First-principles data

Task: estimate the r2SCAN result for In substituting for Mg in MgTiZn [P4/nmm] (1 in 8).
Answer: lattice constant a 3.197 Å, lattice constant c 10.29 Å, mean distance from the doped site to its 13 nearest neighbours 3.097 Å and change in volume per atom 0.226 %

Task: estimate the r²SCAN+SOC result for vanadium replacing Ti (site 1 of 3) in orthorhombic Ni2Ti4P3 [#38] (1 in every 16 substituted).
Answer: density of states within about 0.4 eV of the Fermi level 0.556 states/eV per atom

Q: What does PBEsol give for Fe2CrO5 [C2/c]?
A: The density of states within about 0.4 eV of the Fermi level is 0.698 states/eV per atom and the largest spin moment on one atom is 1.967 μB.

Task: estimate the LDA result for a sheet of trigonal AlAsSiS [#156] (3L).
Answer: mean electron effective mass 0.61 m_e

Q: What does r2SCAN give for a (10-11) film of Fe2BaH6 (about 9 Å thick, orientation given in the ordered crystal's axes, with chlorine in place of the outermost hydrogen) (remark: doubtful: the cells may differ in a second way, such as a distortion that only some of them made, so their differences needn't come from the stated change)?
A: The density of states within about 0.2 eV of the Fermi level is 0.192 states/eV per atom, the spin polarisation near the Fermi level is -41.45 % and the largest spin moment on one atom is 2.566 μB.

Task: estimate the vdW-DF-cx result for Ge replacing Al in orthorhombic AlAg2Ca5 [#69] (1 in every 4 substituted) (remark: doubtful: it includes the strain energy of another functional's geometry).
Answer: substitution energy -1.05 eV

Q: What does PBEsol give for the (10-10) surface of trigonal AgBa2 [#164] (4.1 Å thick)?
A: The density of states within about 0.2 eV of the Fermi level is 1.993 states/eV per atom.

Task: estimate the r²SCAN+SOC result for CdIn7P4As3Sb [P1] (middle pair) (remark: doubtful: it includes the strain energy of another functional's geometry).
Answer: interaction energy of the pair (negative for attraction) 0.092 eV